Simulation summary

We ran r2SCAN meta-GGA on Cl at the asymmetric 52.2° grain boundary (3 -4 0)/(2 -11 10) (Σ75) in CsCl-type RuAl (lowest arrangement found, 3.0 solute atoms per nm²) (remark: not checked against measurements; the solute changed the boundary's structure; a lower structure may exist) and found that its total segregation energy divided by the number of solute atoms (from the most stable site in bulk RuAl, negative if bound) is -4.64 eV.